Within r²SCAN, Ho3CuGeS7 in P63 is found to have an elastic constant (C11) of 134 GPa, an elastic constant (C12) of 43.1 GPa, an elastic constant (C13) of 55.8 GPa, an elastic constant (C33) of 65.9 GPa and an elastic constant (C44) of 41.1 GPa.
orthorhombic Sn2YZn2 in #63 was studied in r²SCAN, where its elastic constant (C44) equals 39.5 GPa, its elastic constant (C55) equals 50.7 GPa and its elastic constant (C66) equals 40.4 GPa.
Co6Ga5Al in Cmmm was studied in r²SCAN, where its elastic constant (C44) equals 126 GPa, its elastic constant (C55) equals 126 GPa and its elastic constant (C66) equals 47.9 GPa.
Within r2SCAN+rVV10, orthorhombic BiP2Y4 in #63 is found to have an elastic constant (C11) of 139 GPa, an elastic constant (C12) of 55.1 GPa, an elastic constant (C13) of 37.2 GPa, an elastic constant (C22) of 106 GPa, an elastic constant (C23) of 59.4 GPa and an elastic constant (C33) of 122 GPa.
Within r²SCAN, monoclinic ZnC4O4·2H2O in #15 is found to have an elastic constant (C46) of -4.7 GPa.
orthorhombic In3Y2Zn in #25 was studied in r²SCAN, where its elastic constant (C11) equals 87.1 GPa, its elastic constant (C12) equals 45.8 GPa, its elastic constant (C13) equals 43.1 GPa, its elastic constant (C22) equals 136 GPa, its elastic constant (C23) equals 45.3 GPa and its elastic constant (C33) equals 138 GPa.
LaYNi2Ge2 in P-3m1 was studied in r²SCAN, where its elastic constant (C11) equals 166 GPa, its elastic constant (C12) equals 88.9 GPa, its elastic constant (C13) equals 76.3 GPa, its elastic constant (C33) equals 102 GPa, its elastic constant (C44) equals 42.6 GPa and its elastic constant (C14) equals 6.4 GPa.
monoclinic ordered RuSb1.5As0.5 in #6 was studied in r²SCAN, where its elastic constant (C44) equals 57.5 GPa, its elastic constant (C55) equals 126 GPa, its elastic constant (C66) equals 106 GPa, its elastic constant (C15) equals -2.8 GPa, its elastic constant (C25) equals -1.7 GPa and its elastic constant (C35) equals -6.6 GPa.
Within r²SCAN, trigonal Ag4Al7Zn in #164 is found to have an elastic constant (C11) of 128 GPa, an elastic constant (C12) of 72.9 GPa, an elastic constant (C13) of 76.9 GPa, an elastic constant (C33) of 181 GPa, an elastic constant (C44) of 50.3 GPa and an elastic constant (C14) of -5.6 GPa.
Within r²SCAN, Bi2Ti3(PO4)6 in R3 is found to have an elastic constant (C11) of 97.7 GPa, an elastic constant (C12) of 25.8 GPa, an elastic constant (C13) of 49.0 GPa, an elastic constant (C33) of 100 GPa, an elastic constant (C44) of 38.8 GPa and an elastic constant (C14) of 7.0 GPa.
Within r2SCAN+U, orthorhombic BiCa2MnO6 in #36 is found to have an elastic constant (C11) of 139 GPa, an elastic constant (C12) of 29.6 GPa, an elastic constant (C13) of 54.2 GPa, an elastic constant (C22) of 90.4 GPa, an elastic constant (C23) of 51.6 GPa and an elastic constant (C33) of 192 GPa.
monoclinic Nb2S in #12 was studied in r²SCAN, where its elastic constant (C46) equals -7.1 GPa.
Within r²SCAN, monoclinic AuGaY2 in #11 is found to have an elastic constant (C44) of 64.2 GPa, an elastic constant (C55) of 31.9 GPa, an elastic constant (C66) of 60.2 GPa, an elastic constant (C15) of 11.9 GPa, an elastic constant (C25) of -4.0 GPa and an elastic constant (C35) of -5.0 GPa.
Within r²SCAN, La5AgPb3 in P63/mcm is found to have an elastic constant (C11) of 95.2 GPa, an elastic constant (C12) of 40.8 GPa, an elastic constant (C13) of 30.8 GPa, an elastic constant (C33) of 67.5 GPa and an elastic constant (C44) of 26.4 GPa.
Mo2RhIr5 in Amm2 was studied in r²SCAN, where its elastic constant (C11) equals 681 GPa, its elastic constant (C12) equals 205 GPa, its elastic constant (C13) equals 212 GPa, its elastic constant (C22) equals 634 GPa, its elastic constant (C23) equals 210 GPa and its elastic constant (C33) equals 624 GPa.
hexagonal Mn3Nb2V in #194 was studied in r²SCAN, where its elastic constant (C11) equals 247 GPa, its elastic constant (C12) equals 57.3 GPa, its elastic constant (C13) equals 93.6 GPa, its elastic constant (C33) equals 221 GPa and its elastic constant (C44) equals 80.0 GPa.